First-principles data

tetragonal (P42/nmc) Hf0.5Zr0.5O2 co-doped with La on 3.12% and Sc on 3.12% of the cation sites, with compensating vacancies on 1.56% of the O sites, stress-free, one quasi-random Hf15Zr15LaScO63 cell
functional: r²SCAN+rVV10
remark: this method missed its lab check; the tetragonal cell is distorted, and is tetragonal only on average
mean static dielectric constant at fixed strain: 35.8
lowest principal static κ at fixed strain: 20.5
intermediate principal static κ at fixed strain: 39.9
largest principal static dielectric constant at fixed strain: 47.0

gaseous P(NH2)⁻, doublet, anion of: amidophosphorus
functional: ωB97X-D3(BJ)
net atomic charge of phosphorus in the Hirshfeld scheme: -0.78 e
amido ligand charge (Hirshfeld): -0.22 e
Hirshfeld spin density on P: 0.85
Hirshfeld spin population of the amido group: 0.15

the product complex of the gas-phase silylation Cu(P(CH3)3)Cp + SiH4 → Cu(P(CH3)3)(SiH3) + CpH, singlet
functional: ωB97M-V//ωB97X-D3(BJ)
remark: not checked against measurements
H_rel (298 K, separated reactants as zero): 37.7 kJ/mol

amorphous In-Ga-Zn oxide (In:Ga:Zn = 2:2:1), O atom (bonded to 2 In, 1 Ga and 1 Zn at 1.89 to 2.15 Å), defect-free, quenched sample 5
functional: r²SCAN with semicore states
remark: such values missed their lab check; a learned potential made the glass
¹⁷O quadrupole coupling constant (C_Q): -2.64 MHz

wurtzite ZnO (0001) slab model (space group P63mc, 2 cation layers, no substrate), 2×2 cell, with 2 × (F⁻ added on the positive face and H⁺ added on the negative face) per 36 Å² cell
functional: one-shot HSE06 on r²SCAN+rVV10 orbitals and geometries
remark: not checked against measurements; rough, as the bare film leaves this phase
energy of reaction of the pristine film with HF, per charge pair formed on its faces (negative if exothermic): -0.947 eV

Ru(0001)-(2×2) with 0.25 ML of O in hcp sites, C atom (bonded to 3 H and N; C-N 1.40 Å; one of 3 alike) of intact adsorbed Al(NMe2)3, coverage 0.99 per nm²
functional: r²SCAN on r²SCAN+rVV10 geometries
Bader atomic charge q(C) in the electronic ground state: 0.44 e
Bader charge on C in the core-hole state, including the charge of the hole: -0.71 e
number of electrons gained by the adsorbate on core-hole formation from Bader analysis, which overestimates the charge transfer: 0.58

the reaction Al(CH3CH(CH2)CH3)(CH2CHCH2)* → Al(CH3CH(CH2)CH3)* + CH2CHCH2* on Al/Co-terminated CoAl(110)
functional: harmonic transition-state theory on RPBE//rev-vdW-DF2
base-10 logarithm of the forward reaction rate constant in s⁻¹ at 200 °C: 11.0
base-10 logarithm of the forward reaction rate constant in s⁻¹ at 300 °C: 11.4
base-10 logarithm of the forward reaction rate constant in s⁻¹ at 400 °C: 11.6
log10 k_b (s⁻¹ per site, unit coverages) at 300 °C: 8.1

unmodified tantalum (110), ordered monolayer of the phosphonic acid C18H39O3P (R-PO(OH)2 → RPO3H* + ½ H2, R = octadecyl), 3.72 molecules per nm², 2 per cell
functional: rev-vdW-DF2
remark: this kind of calculation missed its lab check
monolayer height, measured from the uncoated surface's highest atom to the molecules' highest atom with H omitted: 18.2 angstrom